Simulation summary

We ran r2SCAN meta-GGA on a Te self-interstitial (Te_{i}) in sphalerite-type cadmium telluride (net spin 1 μB at charge +1 and 0 μB at charge 0) (remark: such values missed their lab check) and found that its full width at half maximum of the emission band at 0 K for electron capture at charge +1 is 0.10 eV.
We ran r2SCAN on r2SCAN+rVV10 geometries on a Ga atom (in C2H6Ga; bonded to H and C, and to 2 O of the surface) of the adsorbed product of the step O-GaEt2* → O-GaHEt* + CH2=CH2 (earlier: GaEt3 binds at O-H and loses Et as C2H6) on low-cristobalite SiO2 (101) facet terminated by single silanols at 4.9/nm² (coverage 0.61 per nm²) (remark: the product may have lower forms) and found that its ground-state QTAIM charge of Ga is 1.45 e, its final-state partial charge on Ga from Bader analysis, including the charge of the core hole is 1.77 e and its adsorbate's uptake of Bader electrons in response to core ionisation (overstates the charge transfer) is 0.24.
We ran r2SCAN meta-GGA on the S–vacancy complex (S_{O}–Vac_{O}) in ferroelectric orthorhombic hafnium oxide (in the lowest form on its migration path) (remark: a rival form or path lies close; energies and stresses disagree on it; not checked against measurements) and found that its defect relaxation volume for q = 0 is 6.9 Å3.
We ran ωB97M-V//ωB97X-D3(BJ) on gaseous Mn(CF3)(CO)5 (name: pentacarbonyl(trifluoromethyl)manganese) (remark: not checked against measurements; far from the other functionals) and found that its vertical detachment energy of the anion (weakly bound fragments) is 2.76 eV.
We ran rev-vdW-DF2 on the elementary step HCO* → CH* + O* on D0₂₃-type ZrAl3(110) with Al termination and found that its TS C···O distance (bond cleavage) is 1.80 Å, its magnitude of the TS imaginary frequency with the slab atoms held fixed is 297 cm⁻¹, its q_ads(TS), net Bader charge is -2.37 e and its zero-point vibrational energy correction to the forward reaction barrier is -0.07 eV.
When HF2⁻-induced Si–Si cleavage of Si(SiH3)F2-SiH3 in water (cluster model for Si) (4 further explicit waters, etchant at 1 mol/L, associative path) is calculated with PBE0-D3(BJ)/SMD//B3LYP-D4 (remark: this method missed its lab check; in ωB97M-V/SMD it lies below a neighboring minimum, so is no barrier from that side), the fourth transition-state free energy with respect to infinitely separated reactants (2 hydrogen transfers, 25 °C) is 27.9 kJ mol⁻¹.
We ran HSE06 hybrid DFT on an O vacancy with 2 N replacing 2 neighboring O near the a-SiO2/a-InGaZnO4 interface (model 2) (2.3 Å into the amorphous InGaZnO4 from interface 1) (remark: one site in one model; shallow levels aren't counted; involves a charge at which two N have bonded as N2 or its anion; the defect moves or rebonds away from this site; includes a wider rearrangement of the stack; its depth differs with its charge) and found that its equilibrium charge state for E_F = E_VBM of a-InGaZnO4 is 6 e.
We ran r2SCAN+rVV10 on the band of the rock of CH3 bonded to C (mixed with the C-C stretch of CH3 bonded to C; 2 modes per cell) at the reacting site after the step N-H* + Ru(EtCp)(dmpd) → N-Ru(EtCp)* + Hdmpd (dmpd = 2,4-dimethylpentadienyl) on β-Si3N4(0001) with NH2 and NH coverages of 6.0 and 6.0 nm⁻² (1.5 nm² cell) (remark: the product may have lower forms) and found that its fraction of the band's vibrational character from the assigned motion is 37 %.
When 21.7 O per nm² adsorbed on fully Cl-capped Ge(111) (one Cl on every topmost Ge) (1.25 nm² cell) is calculated with r2SCAN+rVV10 (remark: a rebuilt layer, which a real surface needn't reach), the mean net atomic charge (Bader) before modification, surface Ge that gains 3 added O neighbours is 0.17 e, the mean Bader charge of surface Ge bonded to 3 added O, after modification is 1.95 e, the average initial length of the Ge–Ge back bonds left unbroken by the modification, for surface Ge atoms that bond to 3 added O is 2.447 Å and the mean d(Ge–Ge) of intact back bonds, post-modification, surface Ge with 3 added O is 2.429 Å.
We ran DD-PBE0 on HSE06 geometries on the Ca–H complex (Ca_{Y}–H_{i}) in cubic yttrium oxide [Ia-3, no. 206] (charge -1, spin 1/2, on the Y site with 6 O at a mean 2.28 Å, about C1 symmetry, nucleus: O with 4 Y at 2.25 to 2.32 Å, 2.76 Å from the atom with the most spin) (remark: this charge is never the stable one) and found that its Fermi contact hyperfine coupling a_iso of ¹⁷O is -6.71 MHz, its axial component of the ¹⁷O hyperfine tensor, (A∥ − A_iso)/2 is -4.15 MHz, its C_Q(¹⁷O) is -0.77 MHz and its site spin magnetisation (Voronoi-cell integration) is 0.022 electrons.
When one He atom in glassy SiO_x at x = 1.75 (Si40O70 structural model) is calculated with PBE0-D3(BJ) on r2SCAN+rVV10 geometries (remark: not checked against measurements; the glass is a bond-switching model; in some cells a structure isn't fully relaxed), the median diffusion activation energy E_D (5 cells, maximum along the most favourable pathway through the glass, measured from the most stable site) is 0.26 eV.
We ran r2SCAN on HSE06 geometries on Re on Ga's site in wurtzite GaN [P63mc] (charge +3, spin 1/2, about Cs symmetry, nucleus: Ga with 4 N at 1.92 to 2.08 Å, 3.28 Å from the atom with the most spin, mean of 2 alike) and found that its ⁶⁹Ga quadrupolar coupling constant C_Q is 39.9 MHz and its site spin magnetisation (Voronoi-cell integration) is 0.012 electrons.
We ran r2SCAN meta-GGA on a Ta-for-Al substitution (Ta_{Al}) in wurtzite aluminum nitride (net spin 0 μB at charge +2 and 1 μB at charge +1) (remark: such values missed their lab check) and found that its full width at half maximum of the emission band at 0 K for electron capture at charge +2 is 0.47 eV and its emission FWHM at 0 K for hole capture in charge state +1 is 0.50 eV.
We ran ωB97M-V/C-PCM//B3LYP-D4 on Ge–Ge bond scission by OH⁻ in water for the germanium model cluster Ge(GeH3)(OH)2–GeH3 (6 further explicit waters, etchant at 1 mol/L, associative path) (remark: this method missed its lab check) and found that its Gibbs free energy of the reactant complex relative to the separated reactants at 25 °C is -5.8 kJ mol⁻¹, its ΔG at 25 °C from the separated reactants to the first transition state (Ge–O bond formation with hydrogen transfer) is 28.7 kJ mol⁻¹, its free-energy difference at 25 °C (first intermediate, an adduct, minus separated reactants) is 19.7 kJ mol⁻¹, its G(TS2) − G(separated reactants) for the Ge–Ge bond-breaking step at 25 °C is 39.1 kJ mol⁻¹, its Gibbs free energy of the second intermediate (bond cleaved, new group on the central atom) relative to the separated reactants at 25 °C is 35.4 kJ mol⁻¹ and its Gibbs free energy of TS3 (H transfer) relative to the separated reactants at 25 °C is 53.6 kJ mol⁻¹.
When Si–N bond scission by aqueous HF/H3PO4 in the SiN_x model cluster Si(NH2)(OH)2-NH2 (3 further explicit waters, etchant at 1 mol/L, its parts already together, associative path) is calculated with ωB97M-V/C-PCM//B3LYP-D4 (remark: this method missed its lab check; the change with temperature is unreliable; ωB97M-V's Si-N barriers are far below those from measured etch rates), the log10 k (Eyring, per bond, k in s⁻¹, 80 °C, 1 M preassociated etchant) is 2.9 and the log10 k (Eyring, per bond, k in s⁻¹, 160 °C, 1 M preassociated etchant) is 5.0.
When the gas-phase dissociative electron attachment e⁻ + MnCp(CO)(NCMe) → MnCp(NCMe)⁻ + CO (NCMe: acetonitrile) is calculated with PBE0-D3(BJ)//ωB97X-D3(BJ) (remark: not checked against measurements; a ground state's spin is unsure), the 0 K thermochemical threshold energy is 0.35 eV.
We ran r2SCAN on HSE06 geometries on Li on Mg's site next to Na on Mg's site in MgO [Fm-3m] (charge 0, spin 1, about C2v symmetry, nucleus: O with 4 Mg at 2.03 to 2.15 Å and 1 Na at 2.27 Å, with the most spin, mean of 2 alike) (remark: HSE06, which gave the structure, may spread the hole too far; in a test radical the isotropic part was over 25% off the all-electron value) and found that its Fermi contact hyperfine coupling a_iso of ¹⁷O is -30.7 MHz and its axial component of the ¹⁷O hyperfine tensor, (A∥ − A_iso)/2 is -41.8 MHz.
We ran r2SCAN+rVV10//rev-vdW-DF2 on RuCp2 adsorbed on Ru(10-15) precovered with 11.8 H per nm² (1.69 nm² cell) (remark: the same calculation in rev-vdW-DF2 missed its lab check on clean surfaces; an adsorbate's ring lies on the surface, and has nearly left its metal) and found that its adsorbate binding energy (negative = attractive) is -2.59 eV.
When the reaction SbH3(g) → SbH2* + H* (dissociative adsorption; SbH2 goes to the Ga atom and H to the P atom) at two bonded surface atoms (bare Ga and bare P) on clean GaP(110) (1.25 nm² cell) is calculated with r2SCAN+rVV10, the length of the newly formed Sb–Ga bond in the product is 2.65 Å and the length of the newly formed H–P bond in the product is 1.42 Å.
We ran r2SCAN molecular dynamics on one impact of a neutral 25 eV H atom on rearranged form of amorphous Al2O3 with F (incident along the normal, on a line that passes 1.32 Å from F 0.7 Å above the top and 1.45 Å from Al 0.5 Å below the top, slab at 0 K, depths below the host's highest atom, negative above it) (remark: one trajectory, not a mean; a learned potential made the glass) and found that its total kinetic energy of the slab atoms after 5.7 fs is 0.03 eV, its total kinetic energy of the slab atoms after 6.5 fs is 0.40 eV, its total kinetic energy of the slab atoms after 10.3 fs is 2.56 eV, its total kinetic energy of the slab atoms after 13.4 fs is 1.99 eV, its total kinetic energy of the slab atoms after 16.4 fs is 1.37 eV and its total kinetic energy of the slab atoms after 20.3 fs is 1.20 eV.
When an O atom (bonded to 3 In and 1 Zn at 1.96 to 2.44 Å) in amorphous In-Zn-O with In:Zn = 2:1 (defect-free, quenched sample 3) is calculated with r2SCAN meta-GGA (remark: such values missed their lab check; a learned potential made the glass; the sign means little, as η is near 1), the ¹⁷O NMR quadrupolar coupling parameter C_Q is -3.16 MHz and the asymmetry parameter of the nuclear quadrupole interaction is 0.93.
We ran r2SCAN meta-GGA on ruthenium monosilicide (RuSi) [Pm-3m, no. 221] (in biaxial tension in (110), equal strains in the plane, free along its normal) (remark: run without spin, though a magnetic state lies lower at the highest stress; past the first instability in r2SCAN) and found that its shortest Si–Si bond length at peak stress among bonds present in the unstrained crystal is 2.96 Å and its longest Si–Si bond length at peak stress (bonds as defined in the unstrained crystal) is 3.26 Å.
When the Si–vacancy complex (Si_{Ge}–Vac_{O}) in rutile germanium dioxide [P4_2/mnm, no. 136] (charge 0, C2v symmetry, atom: the defect's Si, with 5 O as neighbours) is calculated with r2SCAN meta-GGA, the ω_E (stiffest axis, all other atoms clamped) is 582 cm⁻¹, the single-atom vibrational frequency along the axis of intermediate stiffness with all other atoms frozen is 542 cm⁻¹ and the lowest vibrational wavenumber from the single-atom partial Hessian (all other atoms frozen) is 500 cm⁻¹.
When the gas-phase dissociative electron attachment e⁻ + Hf(NMe2)3(OSiH3) → Hf(NMe2)2(OSiH3)⁻ + NMe2 is calculated with ωB97M-V//ωB97X-D3(BJ) (remark: not checked against measurements), the 0 K thermochemical threshold energy is 3.75 eV.
When O-vacancy defect in a-In-Ga-Zn-O of metal composition In:Ga:Zn = 2:1:3 (atomic) (mean over sites) is calculated with HSE06 hybrid DFT (remark: a learned potential made the glass; not checked against measurements), the minimum activation energy for a single vacancy jump, charge state +2 is 0.61 eV.
When interstitial H at the Σ3 (112)[1-10] symmetric tilt grain boundary in diamond-cubic Si (most stable interstitial site, charge 0, one solute atom per 1.45 nm²) is calculated with r2SCAN meta-GGA (remark: not checked against measurements), the energy change on moving the solute from an interstitial site in bulk Si to the segregation site is -0.69 eV.
When the reaction Al-N + H2 → Al-H + H-N of one molecule with one Al-N bond in amorphous Al3O3N (at one 2.04 Å bond picked for a low transition state, with the attacked Al bonded to 1 O and 3 N, and the leaving N to 4 Al at angles of 107°, 110° and 112° to the bond) is calculated with r2SCAN on r2SCAN+rVV10 geometries (remark: the same calculation in r2SCAN+rVV10 missed its lab check on reaction energies; a learned potential made the glass; the search is unsure in glasses with a metal), the E(product) − E(empty glass) − E(free molecule) is 0.40 eV.
When a surface Pd atom (bonded to 9 Pd, and to Si of the adsorbate; level with the adsorbate-free surface's top heavy atom; one of 2 alike) beside reacted SiH2I2 (split into SiH (on Pd), H (on Pd) and 2 × I (on Pd)) on adsorbate-free Pd(111) (coverage 0.95 per nm²) is calculated with RPBE ΔSCF on r2SCAN+rVV10 geometries (remark: its lab check passed, but had no case like this; other products may be lower), the Pd 3d5/2 BE (vs. E_F, one-point calibration to experiment) is 335.76 eV and the ΔBE(Pd 3d5/2) vs. the substrate peak is 0.67 eV.
When the reaction Hf(OCH3)* + F* + CH3OH(g) → Hf(OCH3)2* + HF(g) at a top Hf atom (originally bonded to 6 F) on (-111) facet of HfF4 (1.78 nm² cell) is calculated with ωB97M-V//r2SCAN+rVV10 (remark: not checked against measurements; a state may be metastable), the reaction energy of the ligand uptake step is 0.22 eV.
When the reaction F(g) → F(surface) on O-modified Ir(111) (0.25 ML O in fcc threefold hollows, 2×2) with 7.9 F per nm² adsorbed (1.02 nm² cell) is calculated with r2SCAN+rVV10 (remark: this method missed its lab check; a rebuilt layer, which a real surface needn't reach), the mean ΔE_rxn from zero up to this coverage is -3.29 eV.
We ran RPBE on r2SCAN+rVV10 geometries on single Sr atom on free-standing monolayer 1H-MoS2 with one S of the top layer substituted by O (remark: the same calculation in r2SCAN+rVV10 missed its lab check; may not be converged) and found that its E_b at the lowest-energy site, relative to the free atom (positive = bound) is 1.33 eV, its transition-state energy for penetration relative to the free atom is 6.70 eV, its ΔE_min (ref. adatom on pristine sheet) is -0.64 eV and its ΔE_TS for passing through the sheet (ref. adatom on pristine sheet) is 7.40 eV.
When the dissociation of adsorbed Al(CH3CH(CH2)CH3)F2 into adsorbed AlF2 and adsorbed CH3CH(CH2)CH3 on Al/Ru-terminated RuAl(110) is calculated with harmonic transition-state theory on rev-vdW-DF2 (remark: this method missed its lab check on barriers), the log10(k_1/s⁻¹), forward step, T = 200 °C is 11.6, the log10(k_1/s⁻¹), forward step, T = 300 °C is 11.8, the log10(k_1/s⁻¹), forward step, T = 400 °C is 11.9, the log10 of the reverse reaction rate per site in s⁻¹ at unit coverages and 300 °C is 9.5 and the log₁₀ of the surface reaction probability per collision from the gas phase at 300 °C is 0.0.